Formula & Space group & System & Theory & Remark & Mean electron mass [m_e] \\
\hline
pyrochlore lutetium hafnate & - & - & PBEsol & - & 0.50 \\
trigonal InY2N3 & P-3m1 & - & mBJ & - & 0.52 \\
orthorhombic BiSn2ScO6 & Imm2 & - & PBE & doubtful: the gap is so narrow that the bands may be inverted & 0.62 \\
monoclinic Sn2ZrHfSe8 & C2 & -3% biaxial strain in the (010) plane, other dimensions held & PBE & - & 0.58 \\
cubic Sn2BiKO6 & Fm-3m & - & PBE & doubtful & 0.29 \\
orthorhombic AlIn2As3 & C222 & - & PBE & - & 0.03 \\
rhombohedral MgCs2S2O6 & R-3m & - & PBEsol & - & 1.17 \\
monoclinic Sn3Ge4SeTe6 & Cm & - & TASK & - & 0.25 \\
K2SbNbO6 & Pmm2 & -3% biaxial strain in the (100) plane, other dimensions held & r2SCAN & doubtful: the result may have an error that comes from the set-up or the analysis & 0.34 \\
monoclinic GeSi5N8 & Pm & -0.75% biaxial strain in the (100) plane & GFN1-xTB (tight binding) & - & 0.89 \\
monoclinic Ga5InN6 & Cm & +3% uniaxial strain along [100], other dimensions held & PBEsol & - & 0.12 \\
In4Ga2Se5S & - & sheet, -0.75% biaxial strain in its plane & PBEsol & - & 0.19 \\
trigonal AlGaN2 & P3m1 & +2.4% biaxial strain in the (0001) plane & PBE & - & 0.22 \\
La2AlLuO6 & Pm & - & vdW-DF-C09 & - & 0.50 \\
YScInN3 & P3m1 & - & LDA & - & 0.48 \\
monoclinic GeSi3O8 & P2/m & - & GLLB-SC & - & 0.50 \\
tetragonal NbBa2YO6 & P4/mmm & - & PBE & doubtful: the gap is so narrow that the bands may be inverted & 0.49 \\
monoclinic cuprous aluminum tetrachloride & P2/m & - & optB88-vdW & - & 0.46 \\
rhombohedral PbSi4C5 & R3m & - & PBE & doubtful: the gap is so narrow that the bands may be inverted & 0.43 \\
tetragonal Pb2NaCsBr6 & P4/mmm & on the lattice of CsNaPb2I6 & PBEsol & - & 0.26 \\
hexagonal Mo3WS8 & P-6m2 & +0.75% uniaxial strain along [11-20] & PBE+D3(BJ) & doubtful & 0.60 \\
In2GaP3 & P3m1 & - & PBE & - & 0.05 \\
K2Zn6O7 & P42/mnm & - & PBEsol & - & 0.22 \\
Mg6S4TeSe & P3 & -3.6% biaxial strain in the (0001) plane & PBEsol & - & 0.23 \\